{"compound": "P substituting for Ni at the coincidence interface of NiAl(110) with O-terminated α-quartz SiO2(0001)", "system": "substituting for Ni 2.2 Å from the interface plane, one solute atom per 1.74 nm², matched at 15:8 surface cells, rotated by 30°, SiO2 strained by 2.9% and 0.8%", "method": "r2SCAN", "remark": "not checked against measurements; an idealized interface, with no sites tried inside the SiO2; the partner has distorted; the solute relaxes over 1 Å off that site", "E_seg vs. substitutional solute in bulk NiAl (E_seg < 0: segregation favored) [eV]": -2.60}